DFT results

Compound; Case; Functional; Remark; IR band intensity per simulation cell (electric field along the surface normal) [km/mol]
α-cristobalite SiO2(101) with 4.9 single silanols per nm²; "band of the Si-O stretch of O bonded to Si and Zr (mixed with the Zr-O stretch of O bonded to Si and Zr; one mode per cell) at the reacting site after the step O-SiMe3* + ZrCl4 → O-ZrCl3* + SiMe3Cl (earlier: SiMe3(NMe2) binds at O-H and loses NMe2 as HNMe2), 1.6 nm² cell"; rev-vdW-DF2; "not checked against measurements; the product may have lower forms"; 430